First-principles data

At the r2SCAN level, MgAg$_2$Al [P4/mmm, tetragonal] shows a volume-normalized absorption cross section of a small nanosphere in water (400–700 nm) of 10 μm²/μm³ and a volume-normalized absorption cross section of a small nanosphere in water (700–1350 nm) of 4.6 μm²/μm³.
According to r2SCAN, Ca$_4$Cu$_3$Ga [Pmm2, orthorhombic] has a volume-normalized absorption cross section of a small nanosphere in water (400–700 nm) of 40 μm²/μm³ and a volume-normalized absorption cross section of a small nanosphere in water (700–1350 nm) of 5.5 μm²/μm³.
According to r²SCAN+rVV10, Sn$_3$Sb$_2$Se$_6$ [P$\bar{3}$, trigonal] has a volume-normalized absorption cross section of a small nanosphere in water (400–700 nm) of 7.4 μm²/μm³ and a volume-normalized absorption cross section of a small nanosphere in water (700–1350 nm) of 1.6 μm²/μm³.
According to r2SCAN, HfAu$_2$Zn [P6$_3$/mmc, hexagonal] has a volume-normalized absorption cross section of a small nanosphere in water (400–700 nm) of 12 μm²/μm³ and a volume-normalized absorption cross section of a small nanosphere in water (700–1350 nm) of 7.3 μm²/μm³.
At the r2SCAN level, CaPd3Si2 [Imma] shows a volume-normalized absorption cross section of a small nanosphere in water (400–700 nm) of 21 μm²/μm³ and a volume-normalized absorption cross section of a small nanosphere in water (700–1350 nm) of 8.3 μm²/μm³.
According to r2SCAN, Sc$_3$PdSn$_3$ [C2/m, monoclinic] has a volume-normalized absorption cross section of a small nanosphere in water (400–700 nm) of 16 μm²/μm³ and a volume-normalized absorption cross section of a small nanosphere in water (700–1350 nm) of 6.6 μm²/μm³.
According to r2SCAN, BaCa6Mg [R-3m] has a volume-normalized absorption cross section of a small nanosphere in water (400–700 nm) of 68 μm²/μm³ and a volume-normalized absorption cross section of a small nanosphere in water (700–1350 nm) of 5.6 μm²/μm³.
At the r²SCAN+rVV10 level, Y$_8$CP$_3$Te$_4$ [R$\bar{3}$m, rhombohedral] shows a volume-normalized absorption cross section of a small nanosphere in water (400–700 nm) of 11 μm²/μm³ and a volume-normalized absorption cross section of a small nanosphere in water (700–1350 nm) of 10 μm²/μm³.
At the r2SCAN level, YCuPb [P6$_3$mc, hexagonal] shows a volume-normalized absorption cross section of a small nanosphere in water (400–700 nm) of 13 μm²/μm³ and a volume-normalized absorption cross section of a small nanosphere in water (700–1350 nm) of 2.5 μm²/μm³.
At the r2SCAN level, Mg$_2$ScHf$_3$N$_6$ [C2/m, monoclinic] shows a volume-normalized absorption cross section of a small nanosphere in water (400–700 nm) of 1.4 μm²/μm³ and a volume-normalized absorption cross section of a small nanosphere in water (700–1350 nm) of 27 μm²/μm³.
According to r²SCAN+rVV10, Hf2BCl2 [R-3m] has a volume-normalized absorption cross section of a small nanosphere in water (400–700 nm) of 19 μm²/μm³ and a volume-normalized absorption cross section of a small nanosphere in water (700–1350 nm) of 14 μm²/μm³.
According to r2SCAN, Cu$_6$Ga$_6$Sn [Immm, orthorhombic] has a volume-normalized absorption cross section of a small nanosphere in water (400–700 nm) of 8.2 μm²/μm³ and a volume-normalized absorption cross section of a small nanosphere in water (700–1350 nm) of 2.0 μm²/μm³.
According to r2SCAN, Ba3Au4Al2 [C2/m] has a volume-normalized absorption cross section of a small nanosphere in water (400–700 nm) of 29 μm²/μm³ and a volume-normalized absorption cross section of a small nanosphere in water (700–1350 nm) of 6.4 μm²/μm³.
At the r2SCAN level, ThPtGa [P$\bar{6}$2m, hexagonal] shows a volume-normalized absorption cross section of a small nanosphere in water (400–700 nm) of 14 μm²/μm³ and a volume-normalized absorption cross section of a small nanosphere in water (700–1350 nm) of 3.5 μm²/μm³.
At the r2SCAN level, Y$_2$C [Cmcm, orthorhombic] shows a volume-normalized absorption cross section of a small nanosphere in water (400–700 nm) of 18 μm²/μm³ and a volume-normalized absorption cross section of a small nanosphere in water (700–1350 nm) of 6.6 μm²/μm³.
At the r2SCAN level, CaPdTe [P6$_3$/mmc, hexagonal] shows a volume-normalized absorption cross section of a small nanosphere in water (400–700 nm) of 10 μm²/μm³ and a volume-normalized absorption cross section of a small nanosphere in water (700–1350 nm) of 1.4 μm²/μm³.
At the r2SCAN level, MgIrCuZn [F$\bar{4}$3m, cubic] shows a volume-normalized absorption cross section of a small nanosphere in water (400–700 nm) of 24 μm²/μm³ and a volume-normalized absorption cross section of a small nanosphere in water (700–1350 nm) of 4.2 μm²/μm³.
According to r2SCAN, Ti3Ru4Ga [R-3m] has a volume-normalized absorption cross section of a small nanosphere in water (400–700 nm) of 6.3 μm²/μm³ and a volume-normalized absorption cross section of a small nanosphere in water (700–1350 nm) of 2.0 μm²/μm³.
According to r2SCAN, Ti$_2$Ni$_2$Pd [P4/mbm, tetragonal] has a volume-normalized absorption cross section of a small nanosphere in water (400–700 nm) of 9.5 μm²/μm³ and a volume-normalized absorption cross section of a small nanosphere in water (700–1350 nm) of 5.1 μm²/μm³.
According to r2SCAN, YCoAl$_{11}$ [C2/m, monoclinic] has a volume-normalized absorption cross section of a small nanosphere in water (400–700 nm) of 8.3 μm²/μm³ and a volume-normalized absorption cross section of a small nanosphere in water (700–1350 nm) of 2.3 μm²/μm³.
According to r2SCAN, Y$_5$P$_4$O [I4, tetragonal] has a volume-normalized absorption cross section of a small nanosphere in water (400–700 nm) of 10 μm²/μm³ and a volume-normalized absorption cross section of a small nanosphere in water (700–1350 nm) of 11 μm²/μm³.
At the r2SCAN level, Zr3GeN [Cmcm] shows a volume-normalized absorption cross section of a small nanosphere in water (400–700 nm) of 16 μm²/μm³ and a volume-normalized absorption cross section of a small nanosphere in water (700–1350 nm) of 5.7 μm²/μm³.
According to r2SCAN, NiAuAl [I4mm, tetragonal] has a volume-normalized absorption cross section of a small nanosphere in water (400–700 nm) of 23 μm²/μm³ and a volume-normalized absorption cross section of a small nanosphere in water (700–1350 nm) of 5.0 μm²/μm³.
According to r2SCAN, Na$_6$CdGe$_2$ [C2/m, monoclinic] has a volume-normalized absorption cross section of a small nanosphere in water (400–700 nm) of 17 μm²/μm³ and a volume-normalized absorption cross section of a small nanosphere in water (700–1350 nm) of 3.6 μm²/μm³.